DFT results

HSE06, on the structure from r2SCAN+U, of the electrons alone, at long wavelengths gives Li3FeV4O12 (space group C2) a double refraction of 0.148 and a refr. index of 2.075.
DFT (r2SCAN) gives Hf2Pt3Zn (space group P-3m1) an enthalpy of formation of -0.99 eV/atom.
anisotropic Eliashberg theory in r2SCAN predicts that AlNb4C2 (space group Cmcm) has an anisotropic Eliashberg T_c (r2SCAN, with any spin-orbit correction) of 1.2 K.
r2SCANh gives Ti3Cd2O8 (space group P63mc) a net spin moment of 0.00 Bohr magnetons per atom.
DFT (r2SCAN) predicts that Sr4Nb25O40 (space group P2/m) has a principal plasma energy ratio ħω_p,mid/ħω_p,max of 0.82, a flat-surface solar absorptance of 65 %, a visible light transmittance of a film 10 nm thick of 39 %, a plasmonic FOM (−Re ε/Im ε) at 633 nm of 0.00, a reflectance (633 nm) of 37 % and a difference in reflectivity between polarization directions at a wavelength of 633 nm of 17 points.
r2SCAN+rVV10 predicts that In3BiTe2 (01-13) (space group P-3m1) has a γ_surf of 0.48 J m⁻².
r2SCAN+rVV10 predicts that ZnAlSbS (space group R3m) has a D_calc of 4.19 g/cm³, an energy above the convex hull of competing phases of 82 meV/atom and a cohesive energy (E_coh) of 3.34 eV/atom.
G0W0@r2SCAN predicts that Ir4TaMg3 (space group P4/mmm) has a G0W0 quasiparticle lifetime of electrons 2 eV above the Fermi level of 16.9 fs, a mean free path for inelastic scattering of 2 eV electrons at the G0W0 level of 7.6 nm, a mean free path for inelastic scattering of 5 eV electrons at the G0W0 level of 2.1 nm, an inelastic lifetime τ of 2 eV holes in the G0W0 approximation of 11.9 fs and a G0W0 hole inelastic mean free path at 2 eV of 3.5 nm.
Boltzmann equation in r2SCAN+rVV10 predicts that SnCrSe3 (space group R-3) (remark: without scattering by spins) has a ratio of the largest to the smallest principal lattice thermal conductivity at 300 K in r2SCAN with van der Waals interactions of 7.7, a worst-direction phonon thermal conductivity k_ph at 300 K (Boltzmann transport, r2SCAN) of 0.86 W m-1 K-1 and an isotropic average of the lattice thermal conductivity tensor at 300 K (Boltzmann transport, r2SCAN meta-GGA) of 4.73 W m-1 K-1.
DFT (r2SCAN) predicts that Zr3SiO8 (space group I-42m) has a maximum piezoelectric energy-harvesting FOM (e31,f)²/(ε_0ε_r) of 162.0 GPa.
r2SCAN+U gives Cr3GaLi4O8 (space group P2/m) an enthalpy of formation of -2.37 eV/atom.
DFT (r2SCAN) predicts that Bi2Cd (space group Pnnm) has a net spin moment of 0.00 Bohr magnetons per atom.
DFT (r2SCAN) predicts that Co4FeMn5 (space group P4/mmm) has an enthalpy of formation of -0.06 eV/atom.
r2SCAN, Reuss's bound at 300 K gives Hf2Si (space group I4/mcm) a r2SCAN Reuss-averaged bulk modulus at 300 K of 144.0 GPa.
DFT (PBEsol) predicts that SnAu2Ag3 (110) (space group Fddd) has an electron work function of 4.75 eV.
DFT (r2SCAN) gives B3 beryllium telluride (110) an IP of 5.49 eV.